Simulation summary

Within r²SCAN, NbBe (Cmcm) is found to have a volume per atom of 13.3 Å³/atom.
Within r2SCAN+rVV10, sodium trifluoroberyllate (P21/c) is found to have a volume per atom of 11.6 Å³/atom.
CaTaO2N (Cc) was studied in r2SCAN+rVV10, where its volume per atom equals 12.3 Å³/atom.
Within r²SCAN, zirconium nitride fluoride (R-3m) is found to have a volume per atom of 11.8 Å³/atom.